DFT results

crystal  space group  case  method  remark  result
Nb5Se4  I4/m, #87  uniaxial strain ∥ [100]: +1.5%  PET-OMAD-S (machine-learned potential)  -  energy relative to the unstrained cell 1.318 meV/atom; uniaxial stress, positive in tension 1.538 GPa
BaCa2Sn  Cmcm, #63  +1.6% equibiaxial strain in (001), other strain components zero  HISS  -  energy relative to the unstrained cell 3.726 meV/atom; mean in-plane stress, positive in tension 0.873 GPa
Heusler Co2MnGa  -  -2.4% strain along [110], no Poisson relaxation  MACE-MPA-0 (machine-learned potential)  -  energy relative to the unstrained cell 7.452 meV/atom; uniaxial stress, positive in tension -8.621 GPa
B2 PdAl  Pm-3m, #221  uniaxial strain ∥ [111]: +1%  MACE-MPA-0 (machine-learned potential)  -  energy relative to the unstrained cell 0.841 meV/atom; uniaxial stress, positive in tension 1.850 GPa
FeB-type manganese monoboride  -  uniaxial strain ∥ [010]: -1.5%  PET-OMat-S (machine-learned potential)  -  energy relative to the unstrained cell 2.465 meV/atom; uniaxial stress, positive in tension -5.721 GPa
CrSn2O6  P42/mnm  -2.4% uniaxial strain along [110]  MACE-MPA-0 (machine-learned potential)  -  energy relative to the unstrained cell 5.800 meV/atom; uniaxial stress, positive in tension -7.066 GPa
IrN2  P21/c  -1.5% biaxial strain in the (100) plane  r2SCAN meta-GGA  doubtful: two programs disagree under PBEsol  energy relative to the unstrained cell 12.93 meV/atom
HfPtGe  Pnma, #62  +1.5% equibiaxial strain in (010), other strain components zero  r2SCAN meta-GGA  -  energy relative to the unstrained cell 9.756 meV/atom; mean in-plane stress, positive in tension 5.985 GPa
Ga3B3As4Sb2  P3m1  -3.6% biaxial strain in the (0001) plane, other dimensions held  GAM  -  energy relative to the unstrained cell 28.93 meV/atom; mean in-plane stress, positive in tension -6.463 GPa
Pb7SSe5Te  R3m, #160  +3% strain along [0001], no Poisson relaxation  DFT (PBEsol)  -  energy relative to the unstrained cell 5.835 meV/atom; uniaxial stress, positive in tension 2.191 GPa
Pd2AuAgSn4  P-3m1, #164  +1.5% strain along [0001], no Poisson relaxation  OFR2  doubtful  energy relative to the unstrained cell 1.677 meV/atom
Ti4AlN3  P63/mmc  -2.4% biaxial strain in the (0001) plane  GFN1-xTB (tight binding)  -  energy relative to the unstrained cell 14.38 meV/atom; mean in-plane stress, positive in tension -9.800 GPa
kesterite CZTSe  I-4, #82  uniaxial strain ∥ [100]: -2%  r2SCAN meta-GGA  -  energy relative to the unstrained cell 1.352 meV/atom; uniaxial stress, positive in tension -0.884 GPa
HfTiCu  P4/nmm, #129  -1.5% equibiaxial strain in (110)  PET-MAD-S 1.6 (machine-learned potential)  -  energy relative to the unstrained cell 4.463 meV/atom; mean in-plane stress, positive in tension -2.872 GPa
Mo3CAs  Cmcm, #63  +0.5% equibiaxial strain in (001)  MACE-MPA-0 (machine-learned potential)  -  energy relative to the unstrained cell 0.596 meV/atom; mean in-plane stress, positive in tension 1.310 GPa
Mn2CoAl3  P4/mmm  +1.5% biaxial strain in the (001) plane  DFT (PBEsol)  -  energy relative to the unstrained cell 3.708 meV/atom; mean in-plane stress, positive in tension 2.873 GPa
nickel carbide (Ni3C)  P6322, #182  +1.5% equibiaxial strain in (10-10)  PET-MAD-S 1.6 (machine-learned potential)  -  energy relative to the unstrained cell 3.673 meV/atom; mean in-plane stress, positive in tension 4.123 GPa
In5P4Sb  I-4m2, #119  uniaxial strain ∥ [001]: +1.5%  GFN1-xTB (tight binding)  -  energy relative to the unstrained cell 0.892 meV/atom; uniaxial stress, positive in tension 0.656 GPa
PtSCl2  P-1, #2  -2.4% equibiaxial strain in (100)  vdW-DF-C09  doubtful: it relaxed to a cell whose proportions differ from the given one's by over 8%  energy relative to the unstrained cell 4.077 meV/atom; mean in-plane stress, positive in tension -1.367 GPa
Fe4PtPd  F-43m  -1% uniaxial strain along [001]  DFT (PBEsol)  -  energy relative to the unstrained cell 0.885 meV/atom; uniaxial stress, positive in tension -2.237 GPa
SnSb2Te4  R-3m, #166  uniaxial strain ∥ [1-100]: -0.75%  rev-vdW-DF2  -  energy relative to the unstrained cell 0.291 meV/atom; uniaxial stress, positive in tension -0.390 GPa
pyrite platinum pernitride  -  uniaxial strain ∥ [001]: +1%  r2SCAN meta-GGA  -  energy relative to the unstrained cell 2.096 meV/atom; uniaxial stress, positive in tension 7.097 GPa
CeNF  R-3m  +1.8% shear strain between [1-100] and [0001]  r2SCAN meta-GGA  -  energy relative to the unstrained cell 1.033 meV/atom; shear stress 1.273 GPa
Ca4ZnO5  I4  +1.5% biaxial strain in the (001) plane  DFT (PBEsol)  -  energy relative to the unstrained cell 4.143 meV/atom; mean in-plane stress, positive in tension 3.582 GPa
ilmenite-type ZnGeO3  R-3  +1.5% shear strain between [1-100] and [0001]  DFT (PBEsol)  -  energy relative to the unstrained cell 0.184 meV/atom; shear stress 0.406 GPa
Sc2ZnSb4  P-4m2, #115  +0.8% equibiaxial strain in (001)  DFT (PBEsol)  doubtful  energy relative to the unstrained cell 0.936 meV/atom
TaRu  P4/mmm  -1% biaxial strain in the (100) plane  MACE-MPA-0 (machine-learned potential)  -  energy relative to the unstrained cell 2.845 meV/atom; mean in-plane stress, positive in tension -2.698 GPa
MgLa3N  Pmmm, #47  -3% equibiaxial strain in (010)  PET-OMat-S (machine-learned potential)  -  energy relative to the unstrained cell 11.83 meV/atom; mean in-plane stress, positive in tension -2.242 GPa
TaTi  P4/nmm, #129  +1.5% equibiaxial strain in (100)  SevenNet-l3i5 (machine-learned potential)  -  energy relative to the unstrained cell 1.714 meV/atom; mean in-plane stress, positive in tension 1.045 GPa
C7H11NO5  P-1, #2  uniaxial strain ∥ [010]: -1%  HSE06+D3(BJ)  doubtful: the cell may not be fully relaxed  energy relative to the unstrained cell -0.024 meV/atom
BaCu2SnGe  I4mm  +1.2% biaxial strain in the (001) plane  MACE-MPA-0 (machine-learned potential)  -  energy relative to the unstrained cell 1.562 meV/atom; mean in-plane stress, positive in tension 0.931 GPa
Ge6S3Se2Te  Cm, #8  -2.4% equibiaxial strain in (001)  PET-OMAD-S (machine-learned potential)  -  energy relative to the unstrained cell 7.962 meV/atom; mean in-plane stress, positive in tension -2.277 GPa